Computed values

rev-vdW-DF2 gives HNMe2 adsorbed on bare Pd(111) (molecularly adsorbed at 0.95 per nm²) a shortest N-Pd bond length between adsorbate and surface of 2.17 Å.